PET-OMat-S (machine-learned potential) run on (11-20)-oriented rhombohedral Ce₂NAs surface [#166], d_slab = 3.8 Å finished: surface energy = 0.50 J/m2
PET-OMat-S (machine-learned potential) run on (11-20)-oriented trigonal InGa₂Sb₂As surface [#156], d_slab = 8.6 Å finished: surface energy = 0.34 J/m2
SevenNet-0 (machine-learned potential) run on (010)-oriented monoclinic B₂NAs surface [#12], d_slab = 5.3 Å finished: surface energy = 0.56 J/m2
SevenNet-l3i5 (machine-learned potential) run on (001)-oriented monoclinic Co₃Cu₂ surface [#12], d_slab = 11.8 Å finished: surface energy = 1.94 J/m2